First-principles data

DFT (PBE) gives As_S (site 1 of 5) in a sheet of Hf2Zr3S10 (hafnium zirconium sulfide) (10% As substitution) a calculated HOMO-LUMO gap of 0.000 eV.
r2SCAN+D3(BJ) gives As3P (R-3m) a mass per unit volume of 5.179 g cm⁻³, a ⟨dNN⟩ of 2.383 Å, a lattice parameter a of 7.361 Å, a c lattice constant of 10.48 Å, a mean bond length at the As site for 3-fold coordination of 2.488 Å and a mean bond length at the P site for 3-fold coordination of 2.383 Å.